Calculated properties

PBEsol on HSE06 geometries gives Hf on Al's site next to O on N's site in wurtzite AlN (space group P63mc) (charge +1, spin 1/2, about C1 symmetry, nucleus: Al with 4 N at 1.88 to 1.90 Å, 5.32 Å from the atom with the most spin) (remark: the isotropic part lacks core polarization) a ²⁷Al isotropic hyperfine coupling constant of 30.4 MHz and a ²⁷Al dipolar hyperfine coupling b (A∥ = a_iso + 2b) of 1.63 MHz.
HSE06 gives substitutional La on the Al site complexed with substitutional Y on the Al site in sapphire (Al2O3) (charge -1, spin 1/2, about C1 symmetry, nucleus: Al with 6 O at 1.80 to 1.99 Å, 4.72 Å from the atom with the most spin) (remark: the isotropic part lacks core polarization) a ²⁷Al isotropic hyperfine coupling constant of 50.4 MHz and a ²⁷Al dipolar hyperfine coupling b (A∥ = a_iso + 2b) of 1.56 MHz.